First-principles data

hydroxylated monoclinic ZrO2(-111), with 4.5 bridging OH per nm², surface Zr atom (bonded to 6 O and H; 1.8 Å below the adsorbate-free surface's top heavy atom) beside intact adsorbed SiH2(NHtBu)2, coverage 0.75 per nm² by HSE06 ΔSCF on r²SCAN+rVV10 geometries (remark: its lab check passed, but had no case like this; a bond of the surface opens; less sure for a transition metal in a compound) → Zr 3d5/2 core-level shift with respect to the substrate line 0.05 eV